First-principles data

β-Ge3N4 [P63/m, hexagonal] by Boltzmann equation in r²SCAN → share of the lattice thermal conductivity that is tunnelling between modes at 300 K by the Boltzmann equation in r2SCAN 0.29 %, ratio of the best direction's lattice thermal conductivity to the worst's at 300 K by the Boltzmann equation in r2SCAN 2.69, lattice thermal conductivity in r2SCAN at 300 K in the worst direction 39.0 W/(m K), mean width of the phonons, as a share of their frequency, at 300 K by the Boltzmann equation in r2SCAN 0.22 %, mean lattice thermal conductivity at 300 K by the Boltzmann equation in r2SCAN 60.90 W/(m K)
KLuZnTe3 [Cmcm] by Boltzmann equation in r²SCAN+rVV10 → share of the lattice thermal conductivity that is tunnelling between modes at 300 K by the Boltzmann equation in r2SCAN 7.29 %, ratio of the best direction's lattice thermal conductivity to the worst's at 300 K by the Boltzmann equation in r2SCAN 5.29, lattice thermal conductivity in its worst direction at 300 K by the Boltzmann equation in r2SCAN 0.45 W/(m K), mean width of the phonons, as a share of their frequency, at 300 K by the Boltzmann equation in r2SCAN 2.35 %, mean lattice thermal conductivity at 300 K by the Boltzmann equation in r2SCAN 1.40 W/(m K)
CaFe2O4-type CaGa2O4 by Boltzmann equation in r²SCAN → share of the lattice thermal conductivity that is tunnelling between modes at 300 K by the Boltzmann equation in r2SCAN 8.97 %, ratio of the best direction's lattice thermal conductivity to the worst's at 300 K by the Boltzmann equation in r2SCAN 1.72, lattice thermal conductivity in its worst direction at 300 K by the Boltzmann equation in r2SCAN 6.21 W/(m K), mean width of the phonons, as a share of their frequency, at 300 K by the Boltzmann equation in r2SCAN 2.16 %, mean lattice thermal conductivity in r2SCAN at 300 K 7.8 W/(m K)
Hg1 Rb2 Sn1 Te4 [I-42m, tetragonal] by Boltzmann equation in r²SCAN+rVV10 → share of the lattice thermal conductivity that is tunnelling between modes at 300 K by the Boltzmann equation in r2SCAN 11.09 %, ratio of the best direction's lattice thermal conductivity to the worst's at 300 K by the Boltzmann equation in r2SCAN 1.79, lattice thermal conductivity in its worst direction at 300 K by the Boltzmann equation in r2SCAN 0.53 W/(m K), mean width of the phonons, as a share of their frequency, at 300 K by the Boltzmann equation in r2SCAN 3.76 %, mean lattice thermal conductivity at 300 K by the Boltzmann equation in r2SCAN 0.67 W/(m K)